Computed values

With GGA-PBE, we obtain for rhombohedral Mg₂SnSiO₆ [R3, No. 146] ((101̄0) in-plane biaxial strain of +0.75%) a c-axis lattice parameter of 13.88 Å, a theoretical density of 4.653 g/cm^3, a mean nearest-neighbor separation of 1.901 Å, a shortest Mg–neighbor distance in the first coordination shell of 2.022 Å, a d_max from Mg to its first coordination shell of 2.285 Å and an out-of-plane strain normal to (101̄0) of -0.442 %.
Calculations on reidite (ZrSiO₄) [I4₁/a, No. 88] ((100) in-plane biaxial strain of -2%) with GGA-PBEsol yield a c-axis lattice parameter of 10.25 Å, a theoretical density of 5.306 g/cm^3, a mean nearest-neighbor separation of 1.734 Å, a shortest O–neighbor distance in the first coordination shell of 1.650 Å, a d_max from O to its first coordination shell of 1.657 Å and an out-of-plane strain normal to (100) of 1.679 %. Measurements on ZrSiO4 (scheelite-type, I41/a) find a = 4.73, c = 10.48 Å (high-pressure phase). Measurements on unstrained ZrSiO4 (reidite, scheelite type, I41/a) find a density of 5.16 g/cm³.
With GGA-PBEsol, we obtain for rhombohedral CdInAlO₄ [R3m, No. 160] ((112̄0) in-plane biaxial strain of -1.6%) a c-axis lattice parameter of 26.57 Å, a theoretical density of 6.226 g/cm^3, a mean nearest-neighbor separation of 1.978 Å, a shortest O–neighbor distance in the first coordination shell of 1.827 Å, a d_max from O to its first coordination shell of 2.216 Å and an out-of-plane strain normal to (112̄0) of 1.987 %.
With GGA-PBEsol, we obtain for tetragonal HfCoNiSi₂ [I4̄m2, No. 119] ((100) in-plane biaxial strain of +0.75%) a c-axis lattice parameter of 9.702 Å, a theoretical density of 8.869 g/cm^3, a mean nearest-neighbor separation of 2.360 Å, a shortest Co–neighbor distance in the first coordination shell of 2.237 Å, a d_max from Co to its first coordination shell of 2.243 Å and an out-of-plane strain normal to (100) of -0.749 %.
Calculations on tetragonal InGa₂AlAs₄ [P4̄m2, No. 115] ([100] axis strained uniaxially by -2.4%) with GGA-PBEsol yield a c-axis lattice parameter of 11.68 Å, a theoretical density of 5.086 g/cm^3, a mean nearest-neighbor separation of 2.466 Å, a shortest As–neighbor distance in the first coordination shell of 2.440 Å, a d_max from As to its first coordination shell of 2.598 Å and a mean transverse normal strain of 0.584 %.
Calculations on rhombohedral Cs₃RbClI₃ [R3̄m, No. 166] ((101̄0) in-plane biaxial strain of +1%) with GGA-PBEsol yield a c-axis lattice parameter of 7.765 Å, a theoretical density of 4.362 g/cm^3, a mean nearest-neighbor separation of 3.767 Å, a shortest Cl–neighbor distance in the first coordination shell of 3.767 Å, a d_max from Cl to its first coordination shell of 3.883 Å and an out-of-plane strain normal to (101̄0) of -0.664 %.
With GGA-PBEsol, we obtain for tetragonal In₂GaBAs₄ [I4̄, No. 82] ((100) in-plane biaxial strain of +2%) a c-axis lattice parameter of 11.27 Å, a theoretical density of 5.549 g/cm^3, a mean nearest-neighbor separation of 2.296 Å, a shortest As–neighbor distance in the first coordination shell of 2.118 Å, a d_max from As to its first coordination shell of 2.121 Å and an out-of-plane strain normal to (100) of -1.928 %.
Calculations on double perovskite La2CrFeO6 [R-3] (+3% uniaxial strain along [1-100]) with GGA-PBEsol yield a c-axis lattice parameter of 13.18 Å, a theoretical density of 6.828 g/cm^3, a mean nearest-neighbor separation of 2.037 Å, a shortest Cr–neighbor distance in the first coordination shell of 1.927 Å, a d_max from Cr to its first coordination shell of 1.951 Å and a mean transverse normal strain of -0.947 %.
With GGA-PBE, we obtain for tetragonal Sr₂TiTaO₆ [P4/mmm, No. 123] ([100] axis strained uniaxially by -3%) a c-axis lattice parameter of 8.091 Å, a theoretical density of 6.535 g/cm^3, a mean nearest-neighbor separation of 2.123 Å, a shortest Sr–neighbor distance in the first coordination shell of 2.691 Å, a d_max from Sr to its first coordination shell of 2.975 Å and a mean transverse normal strain of 0.663 %.
Calculations on rhombohedral Mo₃Sb₂ [R3̄m, No. 166] with r2SCAN meta-GGA (remark: doubtful) yield a c-axis lattice parameter of 20.23 Å.
Calculations on trigonal Cu₂InGaO₄ [P3̄m1, No. 164] ((101̄0) in-plane biaxial strain of +0.8%) with GGA-PBE yield a c-axis lattice parameter of 11.74 Å, a theoretical density of 6.044 g/cm^3, a mean nearest-neighbor separation of 1.929 Å, a shortest O–neighbor distance in the first coordination shell of 1.867 Å, a d_max from O to its first coordination shell of 2.091 Å and an out-of-plane strain normal to (101̄0) of -0.798 %.
With GGA-PBE, we obtain for Ag2TaNbO6 [R3] (-2% biaxial strain in the (11-20) plane) a c-axis lattice parameter of 13.70 Å, a theoretical density of 7.915 g/cm^3, a mean nearest-neighbor separation of 2.025 Å, a shortest O–neighbor distance in the first coordination shell of 1.909 Å, a d_max from O to its first coordination shell of 2.146 Å and an out-of-plane strain normal to (112̄0) of 2.170 %.
With GGA-PBE, we obtain for tetragonal AgCu₂AuSn₂ [I4mm, No. 107] ((100) in-plane biaxial strain of +2%) a c-axis lattice parameter of 13.08 Å, a theoretical density of 9.660 g/cm^3, a mean nearest-neighbor separation of 2.739 Å, a shortest Cu–neighbor distance in the first coordination shell of 2.669 Å, a d_max from Cu to its first coordination shell of 2.968 Å and an out-of-plane strain normal to (100) of -2.440 %.
With GGA-PBE, we obtain for corundum-type V₂O₃ [R3̄c, No. 167] ([11̄00] axis strained uniaxially by +1%) a c-axis lattice parameter of 14.11 Å, a theoretical density of 5.032 g/cm^3, a mean nearest-neighbor separation of 1.972 Å, a shortest O–neighbor distance in the first coordination shell of 1.971 Å, a d_max from O to its first coordination shell of 2.051 Å and a mean transverse normal strain of -0.306 %. In experiments on unstrained V2O3 (R-3c), the density is 4.85 g/cm³. In experiments on unstrained V2O3 (corundum, R-3c), a = 4.952, c = 14.005 Å (298 K).
Calculations on tetragonal SrIn₂Ag [P4/mmm, No. 123] ([100] axis strained uniaxially by +3%) with GGA-PBEsol yield a c-axis lattice parameter of 7.857 Å, a theoretical density of 7.069 g/cm^3, a mean nearest-neighbor separation of 3.093 Å, a shortest Sr–neighbor distance in the first coordination shell of 3.447 Å, a d_max from Sr to its first coordination shell of 3.929 Å and a mean transverse normal strain of -0.849 %.
Calculations on tetragonal Hf₃ZrO₈ [I4̄2m, No. 121] ((100) in-plane biaxial strain of -1.5%) with GGA-PBE yield a c-axis lattice parameter of 10.35 Å, a theoretical density of 9.398 g/cm^3, a mean nearest-neighbor separation of 2.074 Å, a shortest Zr–neighbor distance in the first coordination shell of 2.074 Å, a d_max from Zr to its first coordination shell of 2.074 Å and an out-of-plane strain normal to (100) of 0.581 %.